r2SCAN and HSE06 run on AgMgPt2O6 (space group Cmmm) finished: static relative permittivity = 12
r2SCAN meta-GGA run on Ba2GeS3F2 (space group Pnma) finished: static relative permittivity = 9
PBEsol+U run on Ni2TiO4 (space group Fd-3m) finished: static relative permittivity = 11
r2SCAN meta-GGA run on BiZn2SbO6 (space group R3) finished: static relative permittivity = 28
r2SCAN meta-GGA run on Ag3PS4 (space group Pmn21) finished: static relative permittivity = 9
r2SCAN and r2SCAN+rVV10 run on ordered CuIn0.5Al0.5Te2 (space group I-4) finished: static relative permittivity = 12
r2SCAN and r2SCAN+rVV10 run on AgGaSnS4 (space group I-4) finished: static relative permittivity = 9
r2SCAN meta-GGA run on SrCF (space group C2/m) finished: static relative permittivity = 7